DFT results

Q: What does r²SCAN+rVV10 give for a surface O atom (bonded to 2 Si, and to Al of the adsorbate; 2.3 Å below the adsorbate-free surface's top heavy atom) beside intact adsorbed AlMe2(OiPr) on amorphous SiO2 with 4.1 Si-CH3 per nm² (coverage 0.69 per nm²) (remark: one small patch, and a learned potential made the glass)?
A: The shortest bond length O-Si is 1.64 Å, the longest bond length O-Si is 1.87 Å and the bond length O-Al (to the adsorbate) is 1.85 Å.

Q: What does optB88-vdW//rev-vdW-DF2 give for the reaction OCHCHCO* → OCCHCO* + H* on Co(0001) (remark: not checked against measurements)?
A: The reaction energy (each species adsorbed separately) is -0.18 eV.

Task: estimate the r2SCAN result for an O atom (bonded to 4 In; 2.83 Å from the defect) at an O vacancy (charge 0; the missing O was bonded to 2 In and 1 Ga; nearest metals Ga at 1.6 Å, In at 2.0 Å, In at 2.6 Å, In at 2.9 Å and In at 3.7 Å) in amorphous InGaO_x (In/Ga = 3/1) (remark: such values missed their lab check; a learned potential made the glass).
Answer: quadrupole coupling C_Q of ¹⁷O -2.10 MHz and field-gradient asymmetry η 0.32

Q: What does B2GP-PLYP-D3(BJ)//ωB97X-D3(BJ) give for Cl-atom loss on electron ionization of gaseous RuClBr2 (products: RuBr2⁺ + Cl + 2 e⁻) (remark: not checked against measurements; a ground state's spin is unsure)?
A: The thermochemical threshold energy at 0 K is 11.78 eV.

Q: What does BEEF-vdW on rescaled rev-vdW-DF2 geometries give for the Pd(100) slab with a single Al-for-Pd substitution at 1.9 Å depth (remark: the same calculation in rev-vdW-DF2 missed its lab check on pure metals)?
A: The substitution energy (Al taken from solid Al, Pd returned to solid Pd) is -2.82 eV and the segregation energy (from the like site 3.9 Å deep, negative if this site is favored) is -0.09 eV.

Q: What does HSE06 give for the point defect As_Si in ordered Ge0.25Si0.75 (space group P-4m2) (ordered alloy, Wyckoff 2g, site coordination 2 Si + 2 Ge, d_avg = 2.38 Å) (remark: a less sure level; may be too deep; this method missed its lab check)?
A: The transition level above valence band (+1/0) is 0.84 eV and the transition level below conduction band (+1/0) is 0.09 eV.

Q: What does ωB97M-V//ωB97X-D3(BJ) give for the gas-phase dissociation Co(MeCp)H⁺ (rearranged) → Co(MeCp) + H⁺ (remark: not checked against measurements)?
A: The dissociation energy at 0 K is 9.22 eV.

Task: estimate the HSE06 (relaxed in HSE06) result for oxygen interstitial defect in amorphous In-Ga-Zn oxide of metal composition In:Ga:Zn = 3:1:1 (peroxide configuration when the defect charge is 0, one O coordinated by two In (2.23, 2.26 Å), the other by In (2.08 Å) and Ga (2.14 Å)) (remark: a learned potential made the glass; not checked against measurements, and a related check on crystals missed; the RPA puts such levels lower in energy; one site in one model).
Answer: transition level below conduction band (0/-2) 0.26 eV

Task: estimate the optB88-vdW//r²SCAN+rVV10 result for the reaction RuO4 → RuO3* + O* at a full inhibitor layer of butanal (bound by butanal → C4H7O* + ½ H2; 5.6 per nm²) on bare (100) face of TiN (simulation cell cross-section 1.78 nm²) (remark: not checked against measurements; a higher saddle may lie on the way; from a constrained structure, not a true saddle; its electronic state is in doubt; the inhibitors move aside, over an unknown barrier; the top may be a constrained point on the way into the layer).
Answer: transition-state energy (relative to the separated reactants) -0.24 eV and shift of the transition-state energy by the inhibitor (inhibited less uninhibited surface, each at its best site) 5.83 eV

Task: estimate the HSE06 result for O-vacancy defect near the interface of an amorphous HfO2 film on amorphous In3GaZn2O8 (at a depth of 4.0 Å in amorphous In3GaZn2O8 from interface 1, with 3 In and 1 Zn nearest neighbors) (remark: one site in one model; the defect moves or rebonds away from this site).
Answer: net spin moment (charge state +2) 0.00 μB and shortest distance across the vacancy, In-In (charge state +2) 3.13 Å

Task: estimate the HSE06-D3(BJ) on r²SCAN+rVV10 geometries result for a bilayer of MoSSe (Se-Mo-S from the bottom) on WSe2 in AbA AbA stacking (anion positions in capital letters, lowest plane first, strained to remove the lattice mismatch) (remark: not checked against measurements).
Answer: electrostatic potential step (vacuum above minus below) -777.6 mV

Q: What does ωB97X-D3(BJ) give for gaseous MoSCl2 (name: dichlorosulfidomolybdenum)?
A: The harmonic wavenumber (mode 1 of 6 in ascending order) is 84 cm-1, the harmonic wavenumber (mode 2 of 6 in ascending order) is 105 cm-1, the harmonic wavenumber (mode 3 of 6 in ascending order) is 123 cm-1, the harmonic wavenumber (mode 4 of 6 in ascending order) is 396 cm-1, the harmonic wavenumber (mode 5 of 6 in ascending order) is 447 cm-1 and the harmonic wavenumber (mode 6 of 6 in ascending order) is 620 cm-1.